Al<sub>3</sub>Os<sub>2</sub> [I4/mmm], free-standing (101) nanofilm (thickness 0.67 nm), 11 atomic layers, both faces Al-terminated and cut 0.59 Å above the next Al layer
functional: RPBE on rescaled r2SCAN geometries
remark: this method missed its lab check on elements' work functions
work function: 3.79 eV

acetic acid adsorbed on bare Re(0001), coverage 0.95 per nm², intact
functional: r2SCAN+rVV10
remark: at best metastable, as a reacted form is lower in r2SCAN+rVV10
sum of the net atomic Bader charges over the adsorbate: -0.08 e
change in work function on adsorption (ΔΦ): -0.97 eV

the reaction Ni(CH2CHCH2)(Cp)* → Ni(cyclo[CCHCHCHCH])(CH2CHCH2)* + H* on Ni/Si-terminated NiSi(111) precovered with 7.8 Ni per nm², 1.16 nm² cell
functional: rev-vdW-DF2
breaking C-H bond distance at the TS: 1.75 Å
ν‡ (magnitude of the imaginary frequency, fixed slab): 812 cm^-1
q<sub>ads</sub>(TS), net Bader charge: -0.92 e
ZPE correction to the forward barrier: -0.13 eV

wurtzite ZnO [P63mc], Pd on Zn's site, charge +1, 3 unpaired electrons, no free-carrier scattering, 1e20 defects/cm³
functional: HSE06 (partly with r2SCAN force constants) + T-matrix and Boltzmann transport
remark: the same calculation in r2SCAN missed its lab check on dopants that give free carriers; the defect's scattering is probably a little low; leaves out scattering by the defect's spin or reorientation
average rate of phonon scattering by defects at 1.5 THz: 2.1 ns⁻¹
average rate of phonon scattering by defects at 2 THz: 17 ns⁻¹
average rate of phonon scattering by defects at 3 THz: 42 ns⁻¹
average rate of phonon scattering by defects at 4 THz: 36 ns⁻¹

bare Cu2O(111), Si atom (in C8H21N2Si; bonded to H and 2 N, and to O and Cu of the surface) of reacted SiH2(NEt2)2 (split into C8H21N2Si (on Cu and O) and H (on Cu)), coverage 0.81 per nm²
functional: HSE06 ΔSCF on r2SCAN+rVV10 geometries
remark: its lab check passed, but had no case like this; another termination may be more stable; the surface is metastable, as it has a lower form; includes a rearrangement of the slab; other products may be lower
Si 2p3/2 binding energy (referenced to the vacuum level of the adsorbate-free surface, calibrated to one measured line): 106.99 eV

bare bixbyite Y2O3(111), recoil ejection of O from the surface, kick along the outward normal to the O atom, which has 4 O-Y bonds to the surface and lies 1.36 Å below the highest atom, 1.94 nm² cell at 0 K, one trajectory after a recoil of 11.09 eV
functional: r2SCAN molecular dynamics
upward displacement of the O atom at 42.55 fs: 3.55 Å
upward displacement of the O atom at 52.71 fs: 4.07 Å
upward displacement of the O atom at 63.98 fs: 4.59 Å
upward displacement of the O atom at 74.17 fs: 5.02 Å

reaction Ru(C6H6)(chd)* → Ru(cyclo[CCHCHCHCHCH])(chd)* + H* on Al-terminated RuAl(100) precovered with 1.2 chd per nm², 1.61 nm² cell, chd: 1,3-cyclohexadiene
functional: harmonic transition-state theory on r2SCAN+rVV10//rev-vdW-DF2
remark: the same calculation in rev-vdW-DF2 missed its lab check on clean surfaces' barriers; the barrier may be too low, as DFT didn't follow the whole path; may be too fast, as any rise to the separated fragments isn't counted
lg(k<sub>fwd</sub>/s⁻¹) at 200 °C: 3.7
lg(k<sub>fwd</sub>/s⁻¹) at 300 °C: 5.1
lg(k<sub>fwd</sub>/s⁻¹) at 400 °C: 6.1

α-cristobalite SiO2(101) with 4.9 single silanols per nm², band of the Si-O stretch of O bonded to Si and Y (the lower in wavenumber of 2 such; one mode per cell) at the reacting site before the step Y-O-H* + HfCl4 → Y-O-HfCl3* + HCl (earlier: YCp3 binds at O-H and loses Cp as CpH, then H2O replaces the grafted group's Cp with OH, releasing CpH (twice)), 1.6 nm² cell
functional: rev-vdW-DF2
remark: such values missed their lab check in r2SCAN+rVV10; one OH had gained or lost an atom beforehand, which the equation doesn't show
ω<sub>harm</sub>: 1014 cm^-1

sapphire (Al<sub>2</sub>O<sub>3</sub>), magnesium–zirconium defect pair (Mg<sub>Al</sub>–Zr<sub>Al</sub>), in its lowest form at each charge
functional: DD-r2SCAN
remark: the supercell may bias an open shell's anisotropy; not checked against measurements
lowest principal value of the defect elastic dipole, q = -1, Fermi energy at the valence-band maximum (expansion positive): 20.1 eV
P<sub>2</sub> (principal elastic dipole components ordered P<sub>1</sub> ≤ P<sub>2</sub> ≤ P<sub>3</sub>, positive = expansive), q = -1, E<sub>F</sub> = E<sub>VBM</sub>: 32.3 eV
elastic dipole tensor, max. principal value (q = -1, E<sub>F</sub> at VBM, > 0 for expansion): 35.1 eV

ZrO<sub>2</sub> [P4<sub>2</sub>/nmc], (100) cleavage, tetragonal structure, cut between atomic planes 1.80 Å apart, with Zr and O outermost on both sides
functional: DFT (r2SCAN)
remark: not checked against measurements; may depend on the slab's thickness
relaxed cleavage energy (sum over both faces, 1×1 cell): 2.85 J/m^2

product complex (PC) for the ligand exchange GaHF<sub>2</sub>(g) + SiH<sub>4</sub>(g) → GaH<sub>2</sub>F(g) + SiH<sub>3</sub>F(g), singlet
functional: ωB97M-V//ωB97X-D3(BJ)
remark: not checked against measurements
H − H(separated reactants) at 298 K: -77.9 kJ/mol

β-Si<sub>3</sub>N<sub>4</sub> [P6<sub>3</sub>/m], carbon–titanium defect pair (C<sub>Si</sub>–Ti<sub>Si</sub>), net spin 1 μB at charge -1 and 0 μB at charge -2, in a metastable form at charge -1
functional: hybrid DFT (HSE06)
remark: the spin is unsure; a lower electronic state was found; such values missed their lab check
Franck–Condon relaxation energy in charge state -1 after a vertical transition from charge state -2: 1.34 eV
Huang–Rhys factor for lattice relaxation after the charge-state change -2 → -1, evaluated in charge state -1: 28
effective phonon energy ħΩ in charge state -1, along the -1/-2 configuration coordinate: 43 meV
Franck–Condon relaxation energy in charge state -2 after a vertical transition from charge state -1: 1.36 eV
Huang–Rhys factor for lattice relaxation after the charge-state change -1 → -2, evaluated in charge state -2: 19
effective phonon energy ħΩ in charge state -2, along the -1/-2 configuration coordinate: 64 meV

solid Al2Ni(acac)4(OiPr)4, molecular crystal, space group Ccce, 2 formula units per primitive cell
functional: rev-vdW-DF2
Al-O bond length (avg.): 1.897 Å
Ni-O bond length (avg.): 1.941 Å
closest approach of hydrogen atoms in different molecules: 2.14 Å
closest approach of carbon atoms in different molecules: 3.36 Å
shortest C···H contact between neighbouring molecules: 2.81 Å

anatase TiO<sub>2</sub>(001) hydroxylated to 4.7 terminal OH groups/nm², adsorbed product of the step (O)2Ti(OiPr)2* + H2O → (O)2Ti(OH)(OiPr)* + iPrOH (earlier: Ti(OiPr)4 binds at O-H and loses OiPr as iPrOH, then the grafted group loses OiPr as iPrOH to another O-H), coverage 0.78 per nm²
functional: r2SCAN on r2SCAN+rVV10 geometries
remark: the real surface's full reconstruction is left out; the product may have lower forms
ΔE<sub>vac</sub> relative to the adsorbate-free surface: -0.29 eV

Al<sub>7</sub>ScN<sub>8</sub> [Cm], boron incorporated on the nitrogen sublattice, an ordered alloy, on the 2a site with 4 Al neighbours at a mean 1.94 Å
functional: DD-RSH-CAM
remark: a charge may not be stable
E(5+/4+) - E<sub>VBM</sub>: 1.57 eV
E<sub>CBM</sub> - E(5+/4+): 4.43 eV

TiC [Fm-3m], N bound to the C vacancy
functional: PBEsol on rescaled r2SCAN geometries
remark: not checked against measurements; the lowest interstitial has a host atom off its site, which may take a high barrier to reach; in the undisturbed crystal it would dissolve less, bind to vacancies much more strongly and perhaps move faster
log10 of the vacancy concentration per host atom required to trap 50% of the N at 100 °C: -49.3
log10 of the vacancy concentration per host atom required to trap 50% of the N at 400 °C: -26.9
log10 of the vacancy concentration per host atom required to trap 50% of the N at 800 °C: -16.4